Simulation summary

RbKCuP (P2₁/m, monoclinic) / HSE06 / computed min. direct gap: 1.86 eV / computed band gap including spin-orbit coupling: 1.85 eV
Cs₃GdSc₂O₆ (C2/m, monoclinic) / HSE06 / computed min. direct gap: 3.78 eV / computed band gap including spin-orbit coupling: 3.56 eV
calcium yttrium aluminate (Cmc2₁, orthorhombic) / HSE06 / computed min. direct gap: 5.62 eV / computed band gap including spin-orbit coupling: 5.62 eV / ρ: 4.65 g/cc / energy relative to the most stable decomposition products: 36 meV per atom
BaHfSi₃O₉ (P321, trigonal) / HSE06 / computed min. direct gap: 6.38 eV